DFT results

[DFT (PBEsol)] Ba₃Ga₃VSi₂O₁₄ [P321]: magnetic moment = 0.00 μB per atom
[r²SCANh] La₈Ga₁₆O₃₅Se [C2]: magnetic moment = 0.00 μB per atom
[HSE06+D3] MoTe₂ [P6₃/mmc]: magnetic moment = 0.00 μB per atom
[r²SCAN+rVV10] CaZnC4 [P6/mmm]: magnetic moment = 0.00 μB per atom
[rev-vdW-DF2] cubic GeTe: magnetic moment = 0.00 μB per atom
[r²SCAN+rVV10] In₂AlN₃ [Cc]: magnetic moment = 0.00 μB per atom
[DFT (r2SCAN)] MnFe₃Ge₄ [R3]: magnetic moment = 1.11 μB per atom
[DFT (r2SCAN)] HfTa₇Pt₈Ga₈ [F4̄3m]: magnetic moment = 0.00 μB per atom